Calculated properties

With r2SCAN+rVV10, we obtain for Pb₂OF₂(100) surface (space group P4₂/nmc, No. 137) (16.3 Å film) an electron affinity (EA) of 3.09 eV.

Calculations on an isolated sheet of Sb₂S₃ (space group P2₁/c, No. 14) (2 layers) with r2SCAN+D3(BJ) yield an electron affinity (EA) of 3.91 eV.

Calculations on Cu₂MnSiS₄(100) surface (space group I-42m, No. 121) (10.6 Å film) with GGA-PBEsol yield an electron affinity (EA) of 5.92 eV.

With GGA-PBEsol, we obtain for the (11-20) surface of CsTiO6I (space group P312) (5.2 Å film) an electron affinity (EA) of 4.71 eV.

With HSE, we obtain for O′3-type Na₃SbCo₂O₆(010) surface (13.6 Å film) an electron affinity (EA) of 1.83 eV.

With r²SCAN, we obtain for the (100) surface of BaSO4 (space group Pnma) (4.4 Å film) an electron affinity (EA) of 1.06 eV.

With rev-vdW-DF2, we obtain for Ba₄PoI₄(110) surface (space group C2/m, No. 12) (9.2 Å film) an electron affinity (EA) of 2.72 eV.

Calculations on a neutral O vacancy (next to 3 Pd) in a sheet of Pd2GeO6 (27-atom cell) with r²SCAN (remark: doubtful) yield an electron affinity (EA) of 7.06 eV.